DFT-r2SCAN run on L21 Rh2HfIn finished: heat of formation = -0.85 eV atom⁻¹
DFT-r2SCAN run on InSnF4 (P-1, triclinic) finished: heat of formation = -2.33 eV atom⁻¹
DFT-r2SCAN run on Ba2PtGa5 (Cmcm, orthorhombic) finished: heat of formation = -0.58 eV atom⁻¹
r²SCAN+U run on K2UCl4F2 (P-1, triclinic) finished: heat of formation = -2.69 eV atom⁻¹
DFT-r2SCAN run on RbK3As2O5 (Cm, monoclinic) finished: heat of formation = -1.71 eV atom⁻¹
DFT-r2SCAN run on Ca3YIn2 (Pmc21, orthorhombic) finished: heat of formation = -0.47 eV atom⁻¹
DFT-r2SCAN run on Ag2Au3 (C2/m, monoclinic) finished: heat of formation = -0.06 eV atom⁻¹
DFT-r2SCAN run on Ir5Ga3 (Cmmm, orthorhombic) finished: heat of formation = -0.24 eV atom⁻¹
DFT-r2SCAN run on AlZrSbO6 (P42nm, tetragonal) finished: heat of formation = -2.73 eV atom⁻¹
DFT-r2SCAN run on Ca2Rh4InSn3 (P-4m2, tetragonal) finished: heat of formation = -0.65 eV atom⁻¹
DFT-r2SCAN run on GdZn2 (Imma, orthorhombic) finished: heat of formation = -0.41 eV atom⁻¹
DFT-r2SCAN run on Tl2PbNpF8 (I-4m2) finished: heat of formation = -2.95 eV atom⁻¹
DFT-r2SCAN run on SrRh4Sb2 (P42/mnm, tetragonal) finished: heat of formation = -0.55 eV atom⁻¹
DFT-r2SCAN run on Mg7Zn2Ga2 (C2/m, monoclinic) finished: heat of formation = -0.07 eV atom⁻¹
DFT-r2SCAN run on Sc6Ni2N (P21/c, monoclinic) finished: heat of formation = -0.69 eV atom⁻¹
DFT-r2SCAN run on La2Mg4NiIr (Amm2, orthorhombic) finished: heat of formation = -0.35 eV atom⁻¹
DFT-r2SCAN run on CaLaAg (P-62m, hexagonal) finished: heat of formation = -0.13 eV atom⁻¹
DFT-r2SCAN run on RhPd2In6 (P-3m1, trigonal) finished: heat of formation = -0.46 eV atom⁻¹
DFT-r2SCAN run on PbGdF5 (C2/c, monoclinic) finished: heat of formation = -3.61 eV atom⁻¹
DFT-r2SCAN run on Ba2Mg16Ag (R3m, rhombohedral) finished: heat of formation = -0.06 eV atom⁻¹
DFT-r2SCAN run on VRu2Ir (Ama2) finished: heat of formation = -0.29 eV atom⁻¹
DFT-r2SCAN run on LiSrGdS3 (C2/m) finished: heat of formation = -2.21 eV atom⁻¹
DFT-r2SCAN run on Mg2TeS4 (Fdd2, orthorhombic) finished: heat of formation = -0.87 eV atom⁻¹
DFT-r2SCAN run on Sc12In3Ga (P4/mmm) finished: heat of formation = -0.36 eV atom⁻¹
r²SCAN+rVV10 run on Fr2MgTe2 (Ibam) finished: heat of formation = -1.24 eV atom⁻¹
r²SCAN+U+rVV10 run on TlBaMnCl5 (C2/c, monoclinic) finished: heat of formation = -1.90 eV atom⁻¹
r²SCAN+U run on CaV2O5 (Cmcm) finished: heat of formation = -2.75 eV atom⁻¹
DFT-r2SCAN run on Ti4Cr2Ga3C3 (C2/c, monoclinic) finished: heat of formation = -0.61 eV atom⁻¹
r²SCAN+rVV10 run on C42H22N8O2 (C2) finished: heat of formation = 0.09 eV atom⁻¹
DFT-r2SCAN run on InCr2Se4 (Fd-3m, cubic) finished: heat of formation = -0.78 eV atom⁻¹
DFT-r2SCAN run on Mg2AuZn (Fm-3m, cubic) finished: heat of formation = -0.36 eV atom⁻¹
r²SCAN+rVV10 run on C4H12F2Ga2N2O8P2 (P-1, triclinic) finished: heat of formation = -1.23 eV atom⁻¹